According to rev-vdW-DF2, CH<sub>3</sub>C* → CH<sub>2</sub>C* + H* on Ir(100) has a d(C–H) at the transition state for the bond being cleaved of 1.53 Å, a TS imaginary mode frequency with a frozen slab (absolute value) of 780 1/cm, a transition-state net Bader charge of the adsorbate of -0.30 e and a zero-point energy contribution to the forward activation barrier of -0.12 eV.
At the r2SCAN+rVV10 level, a 2-atom Re cluster on a single sheet of h-BN (lowest flat-lying form) (remark: the flat form may be barely stable, or a saddle) shows a minimum Re-Re interatomic distance in the cluster of 2.11 Å, a d<sub>min</sub>(B_surf) of 2.30 Å, a Σq_Bader over the cluster atoms of 0.36 e, a Σm_Hirshfeld over the cluster atoms (spin only) of 0.0 Bohr magnetons and a metal–support adhesion energy of the whole cluster, with the free cluster held in its adsorbed shape (positive if bound) of 0.84 eV.
At the HSE06 level, substitutional F on the N site next to substitutional In on the Ga site in wurtzite GaN (in its lowest form at each charge) (remark: not checked against measurements) shows a formation energy change ΔE<sub>form</sub> of the defect in charge state 0 for a -1.5% hydrostatic change in cell volume of 207 meV, a formation energy change ΔE<sub>form</sub> of the defect in charge state 0 for a +1.5% hydrostatic change in cell volume of -208 meV, a formation energy at -2% (001) biaxial strain relative to the unstrained crystal, q = 0 of 208 meV, a formation energy at +2% (001) biaxial strain relative to the unstrained crystal, q = 0 of -363 meV, a ΔE<sub>form</sub> (-1% strain, uniaxial stress ∥ [100], q = 0, most stable orientation) of -16 meV and a ΔE<sub>form</sub> (+1% strain, uniaxial stress ∥ [100], q = 0, most stable orientation) of -91 meV.
At the CCSD(T) with measured sublimation enthalpies and rev-vdW-DF2's formation energy of the solid level, the reaction Sc(N(CH3)2)3(g) + SiH3Cl(g) → ScSi(s) + 3 CH3NCH2(g) + 5/2 H2(g) + HCl(g) shows a ΔH(298 K) of reaction of 2.94 eV.
According to LAK ΔSCF on r2SCAN geometries, the O atom (of those within 4 Å) whose 1s level changes most at an O vacancy holding one H (charge +1) in amorphous In-Ga-Zn-O (In:Ga:Zn = 1:3:2) (remark: not checked against measurements; a learned potential made the glass; some sites include a lasting rearrangement of the glass) has a site-to-site variation (1σ) in the O 1s core-level shift across 24 sites of 0.51 eV.
According to rev-vdW-DF2, the band of the Hf-N stretch of NH bonded to Al and Hf (mixed with the Hf-N stretch of NH2 bonded to Hf; one mode per cell) at the reacting site before the step N-H* + N-Hf(NH2)3* → (N)2Hf(NH2)2* + NH3 (earlier: HfCl4 binds at N-H and loses Cl as HCl, then NH3 replaces the grafted group's Cl with NH2, releasing HCl (three times)) on saturated AlN(10-10) with one Al–NH<sub>2</sub> bond per topmost Al and one N–H bond per topmost N (0.9 nm² cell) (remark: less sure, as it couples to atoms that were held) has an ω<sub>harm</sub> of 547 1/cm.
According to r²SCAN, the bcc W(110) / 4 atomic planes of W2N (fcc metal with ordered N in half of its octahedral holes)(001) / bcc W(110) junction (listed from the bottom up, matched at 8:3:8 surface cells, strained by up to 3%, each crystal's close-packed rows turned from the last one's by 8° then 8°) (remark: this method missed its lab check; an idealized interface; a layer is distorted or partly rebuilt; a lower structure may exist) has a work of adhesion of the interface between the lower W and the W<sub>2</sub>N layer of 5.17 J m-2.
According to harmonic transition-state theory on rev-vdW-DF2, scission of SiH<sub>3</sub>N(CH<sub>3</sub>)<sub>2</sub>* into N(CH<sub>3</sub>)<sub>2</sub>* and SiH<sub>3</sub>* on Si-terminated MoSi<sub>2</sub> (112) in its tetragonal form, precovered with 14.5 F atoms per nm² (1.24 nm² cell) (remark: this method missed its lab check on clean surfaces' barriers; the surface itself rearranges; the layer has a lower arrangement that the search missed; the barrier may be too high, as the path starts above the reactants' lowest state; the layer rearranges into a higher form than its reference, and a lower one may exist; may include a further rebuilding of the surface; may be too fast, as any rise to the separated fragments isn't counted) has a base-10 logarithm of the forward reaction rate constant in s⁻¹ at 200 °C of -19.0, a base-10 logarithm of the forward reaction rate constant in s⁻¹ at 300 °C of -13.7 and a base-10 logarithm of the forward reaction rate constant in s⁻¹ at 400 °C of -9.9.
At the RPBE at r2SCAN's lattice level, an O vacancy defect next to the H interstitial in bromellite (BeO) (charge +1, C3v symmetry, local vibrational mode: the highest of 2, 2-fold degenerate) (remark: the H fills the vacancy; may lie within the host's longitudinal optical band) shows a harmonic vibrational wavenumber of 1145 1/cm.
At the r²SCAN level, Mg at the coincidence interface of Ir(111) with bcc Ta(110) (one solute atom per 0.77 nm², matched at 6:5 surface cells, rotated by 19.5°, Ta strained by 0.8% and -1.3%) (remark: this method missed its lab check; an idealized interface, with no sites tried inside the Ta; the conductor would break within itself first) shows a Rice-Wang embrittlement energy per solute atom, signed negative for embrittlers and positive for cohesion enhancers, solute ending up on the Ir fracture surface of -0.69 eV and an areal change in interface separation energy caused by the solute, solute left on the Ir surface of -0.14 J m-2.
According to r2SCAN molecular dynamics, one impact of a neutral 35 eV Ar atom on F-bearing amorphous SiO<sub>2</sub>, rearranged (incident along the normal, aimed at a point 0.1 Å from the highest atom, which is F, on a line that passes 0.10 Å from F 0.8 Å above the top and 1.02 Å from Si 0.4 Å below the top, slab at 0 K, at the moment of the greatest force on the projectile) (remark: one trajectory, not a mean; a learned potential made the glass) has a F<sub>net</sub> on the projectile of 41.9 eV/Å and a separation between the projectile and its nearest F neighbour of 1.44 Å.
According to r2SCAN ΔSCF on r2SCAN+rVV10 geometries, a C atom (in C6H18N3Zr; bonded to 3 H and N; one of 6 alike) of the adsorbed product of the step O-H* + Zr(NMe2)4 → O-Zr(NMe2)3* + HNMe2 on ZnO(10-10) (wurtzite), hydroxylated, with 3.0 terminal OH/nm², 3.0 bridging OH/nm² and 3.0 H<sub>2</sub>O/nm² (coverage 0.75 per nm²) (remark: its lab check passed, but had no case like this; the product may have lower forms) has a C 1s binding energy (referenced to the vacuum level of the adsorbate-free surface, calibrated to one measured line) of 289.96 eV.
At the binary-encounter-Bethe (BEB) theory on G0W0 levels//ωB97X-D3(BJ) level, gaseous SiCl2I2 (name: dichlorodiiodosilane) (remark: not checked against measurements) shows a rate coefficient for ionization by electron impact (Maxwell–Boltzmann distribution, k_BT_e = 2 eV) of 6.8e-16 m³/s, a rate coefficient for ionization by electron impact (Maxwell–Boltzmann distribution, k_BT_e = 3 eV) of 5.5e-15 m³/s, a rate coefficient for ionization by electron impact (Maxwell–Boltzmann distribution, k_BT_e = 5 eV) of 3.4e-14 m³/s and a rate coefficient for ionization by electron impact (Maxwell–Boltzmann distribution, k_BT_e = 10 eV) of 1.6e-13 m³/s.
At the r2SCAN+rVV10 level, the etch step (*Ge)SiBr3 + H(g) → *Ge• + SiHBr3(g) (H• breaking the last Si-Ge back bond, from the Si side) on Ge(111) with every top Ge atom bearing a single H (1.25 nm² cell) (remark: this method missed its lab check on barriers; no saddle was found; semilocal DFT tends to lower or remove radicals' barriers) shows a forward activation energy, relative to the initial state (IS) of 0.00 eV and an overall activation energy with desorption included, taken as the largest climb from any state to a later one of 0.36 eV.
At the r2SCAN+rVV10 level, SnSSe/ZrSe<sub>2</sub> heterobilayer (top/bottom) in AbC/CaB stacking, upper layer Se-Sn-S bottom to top (sites lettered from the bottom, anions in capitals, strained to a common lattice) (remark: not checked against measurements) shows a stacking energy relative to AbC AbC of 80.67 meV per unit cell, an interlayer gap Δz between the interfacial atomic planes of 3.754 Å and a potential step ΔV (upper minus lower vacuum) of -190.6 mV.
At the HSE06 ΔSCF on r2SCAN+rVV10 geometries level, a surface O atom (bonded to Hf, and to Mo of the adsorbate; accepting an H bond from O; 0.3 Å above the adsorbate-free surface's top heavy atom; one of 2 alike) beside the adsorbed product of the step O-H* + O-MoO2Cl* → (O)2MoO2* + HCl (earlier: MoO2Cl2 binds at O-H and loses Cl as HCl) on hydroxylated monoclinic HfO2(-111), with 2.3 terminal OH and 2.3 bridging OH per nm² (coverage 0.76 per nm²) (remark: its lab check passed, but had no case like this; the product may have lower forms) shows an O 1s binding energy (referenced to the vacuum level of the adsorbate-free surface, calibrated to one measured line) of 535.25 eV and a ΔE<sub>B</sub>(O 1s) relative to the substrate line of 0.06 eV.
According to LAK on r2SCAN geometries, an O atom (bonded to 1 In and 2 Ga; 3.85 Å from the defect) at an O vacancy holding one H (charge -1; as H on metal; the missing O was bonded to 3 Ga; nearest metals Ga at 1.6 Å, In at 2.2 Å, Ga at 2.3 Å, Ga at 2.9 Å and Ga at 3.4 Å) in a-In-Ga-O (cation ratio In:Ga = 1:2) (remark: such values missed their lab check; a learned potential made the glass; metals trap two of the electrons, and in HSE06 such forms are almost never as stable as charge +1) has a C_Q (e²qQ/h) of ¹⁷O of 5.05 MHz.
At the r²SCAN level, an H atom (of a hydroxyl; nearest O at 1.001 and 1.66 Å; its O has Ga at 1.87 Å (which has 4 O), Zn at 2.00 Å (4 O)) at interstitial H (charge -1; as a hydroxyl; nearest metals Ga at 2.5 Å, Zn at 2.5 Å, In at 3.0 Å, In at 3.0 Å and Ga at 3.0 Å) in amorphous In-Ga-Zn oxide (In:Ga:Zn = 1:3:6) (remark: such values missed their lab check, which had only other elements; a learned potential made the glass; it may ionize in a larger cell; metals trap two of the electrons, and in HSE06 such forms are almost never as stable as charge +1) shows a ²H NMR quadrupolar coupling parameter C_Q of 0.193 MHz and an EFG asymmetry parameter η of 0.06.
At the HSE06-D3(BJ)//r2SCAN+rVV10 level, the reaction AsH2C(CH3)3(g) + Cl* → AsHC(CH3)3* + HCl(g) (exchange with a surface group; the molecule's H atom bonds to the surface group's Cl atom, and the rest of the molecule stays on the surface) at a surface In atom on otherwise clean 2×2 reconstruction of the InP(111)A face (a neighbouring P bears H, 1.80 nm² cell) (remark: not checked against measurements) shows an activation barrier relative to the adsorbed state of 1.36 eV, a transition state energy with respect to the isolated reactants of 0.25 eV, an E<sub>b</sub>,rev referenced to the adsorbed products of 0.02 eV and an overall reaction barrier, maximum energy rise from any state to a subsequent state, including product desorption of 1.64 eV.
At the HSE06 level, substitutional Ir on the Zr site in monoclinic ZrO<sub>2</sub> (charge +1, spin 1, about C1 symmetry, nucleus: Zr with 7 O at 2.04 to 2.39 Å, 3.37 Å from the atom with the most spin) (remark: hardly checked against measurements for such a metal; the ground state is unsure; the isotropic part lacks core polarization) shows a Zr-91 spin-dipolar hyperfine constant A<sub>dip</sub> (A∥ = A<sub>iso</sub> + 2A_dip) of -1.05 MHz.
According to PBE0-D3(BJ)//ωB97X-D3(BJ), the product complex of the gas-phase ligand exchange MoO2(acac)2 + Al(CH3)3 → MoO2(acac)(CH3) + Al(acac)(CH3)2 (singlet; acac: acetylacetonate) (remark: not checked against measurements) has a H(298 K) − ΣH(free reactants, 298 K) of -169.4 kJ/mol.
According to HSE06, La on Hf's site next to Si on Hf's site in HfZrO4 (space group Pc) (polar orthorhombic phase, Hf and Zr in alternate (001) planes, charge 0, spin 1/2, about C1 symmetry, nucleus: La with 8 O at 2.32 to 2.91 Å, part of the defect, 4.56 Å from the atom with the most spin) (remark: a lower, rearranged state exists) has a spin-up minus spin-down electron count in the atom's Voronoi cell of 0.006 electrons, an integrated s spin density inside the atomic PAW sphere of 0.001 electrons, a p contribution to the site's PAW-sphere spin magnetisation of 0.003 electrons, a d-projected spin magnetization within the atom's PAW sphere of 0.001 electrons and a N<sub>f</sub>↑ − N<sub>f</sub>↓ in the atom's PAW sphere of 0.001 electrons.
At the RPBE level, As at the fcc Cu Σ5 (310)[001] symmetric tilt GB (one solute atom per 0.81 nm²) (remark: only its sign in r2SCAN was checked against measurements) shows a Rice-Wang embrittlement energy per solute atom, signed negative for embrittlers and positive for cohesion enhancers, solute at its lowest-energy site on either fracture surface of -0.96 eV.
According to r²SCAN, an O atom (bonded to 1 In and 3 Zn; 3.18 Å from the defect) at an O vacancy (charge +2; the missing O was bonded to 2 In and 2 Zn; nearest metals In at 2.2 Å, Zn at 2.2 Å, In at 2.3 Å, Zn at 2.8 Å and Zn at 3.4 Å) in a-In-Zn-O (cation ratio In:Zn = 1:2) (remark: not checked against measurements; a learned potential made the glass; without the cell's charged background, about 0.2 eV higher per unit of positive charge; with the core hole its sign may differ) has an initial-state ΔBE(O 1s) vs. the O mean in the defect-free film of 0.09 eV and a change in the atom's initial-state O 1s binding energy on introducing the defect of 0.16 eV.